Computed values

oxygen vacancy with an added chlorine atom near the interface of monoclinic HfO$_{2}$(001) deposited on amorphous SiO$_{2}$, at a depth of 0.2 Å in monoclinic HfO$_{2}$ from interface 1 / TASK (remark: one site in one model; a metastable level in HSE06; the defect moves or rebonds away from this site; includes a wider rearrangement of the stack; its depth differs with its charge; the same calculation in HSE06 missed its lab check) / transition level above valence band of monoclinic HfO2 (+1/0): 4.46 eV / transition level above valence band of monoclinic HfO2 (0/-1): 3.60 eV